## BaSrTi2O6 (Fm-3m)
rVV10 results
atomic volume: 12.7 A^3/atom